1. TaNi6Cd [P4/mmm, no. 123], -3% biaxial strain in the (001) plane: HSE calculated bandgap 0.00 eV
2. Nb2VNi [Ama2, no. 40], +1.6% uniaxial strain along [010], other dimensions held: HSEsol+SOC calculated bandgap 0.00 eV
3. Hf2GeSiO8 [I-4], +1.5% biaxial strain in the (001) plane: HSE06@PBE calculated bandgap 6.40 eV
4. Zr5NbC5 [C2/m, no. 12], +0.75% uniaxial strain along [001]: r²SCAN calculated bandgap 0.00 eV